optB86b-vdW run on Mn3Sn in P63/mmc (remark: in its own antiferromagnetic order) finished: net magnetization = 0.00 μB/atom